Sn_Ru in hexagonal Ru (P6_3/mmc) was studied in LAK + defect scattering theory, where its residual resistivity in the dilute limit (averaged over directions) equals 8.00 μΩ cm per at.%.